Computed values

Within rVV10, an ultrathin sheet of Sr2SnI6 (strontium tin iodide) (C2/m, monoclinic) (2 layers) is found to have a cleavage energy Ecl of 0.23 J/m². An ultrathin sheet of CaOCl (C2/m, monoclinic) (1 layer) was studied in rVV10, where its cleavage energy Ecl equals 0.24 J/m². An ultrathin sheet of VPt3S4Se4 (Pm, monoclinic) (1 layer) was studied in r2SCAN+D3(BJ), where its cleavage energy Ecl equals 0.48 J/m². Within r2SCAN+rVV10, an ultrathin sheet of PtNb2Te6 (platinum niobium telluride) (C2/m, monoclinic) (2 layers) is found to have a cleavage energy Ecl of 0.40 J/m². Within r2SCAN+D3(BJ), an ultrathin sheet of YBr3 (yttrium bromide) (R-3, rhombohedral) (4 layers) is found to have a cleavage energy Ecl of 0.17 J/m². A sheet of InSbSe (Cm) (2 layers) was studied in r2SCAN+D3(BJ), where its cleavage energy Ecl equals 0.27 J/m². An ultrathin sheet of Hf2PSe2 (R-3m, rhombohedral) (1 layer) was studied in r2SCAN+D3(BJ), where its cleavage energy Ecl equals 0.42 J/m². A sheet of LuH2Br (R-3m) (1 layer) was studied in PET-OMAD-S+D3(BJ) (machine-learned potential), where its cleavage energy Ecl equals 0.48 J/m². Within PET-OMat-S+D3(BJ) (machine-learned potential), a sheet of Hf2SnS5Se (Cm) (2 layers) is found to have a cleavage energy Ecl of 0.37 J/m². An ultrathin sheet of BiSb2GaTe6 (Cm, monoclinic) (1 layer) was studied in rVV10, where its cleavage energy Ecl equals 0.43 J/m². Within LDA, a sheet of SrMgBiI (R-3m) (2 layers) is found to have a cleavage energy Ecl of 0.14 J/m². An ultrathin sheet of Li2SeI6 (R-3, rhombohedral) (2 layers) was studied in HSE06+D3, where its cleavage energy Ecl equals 0.15 J/m².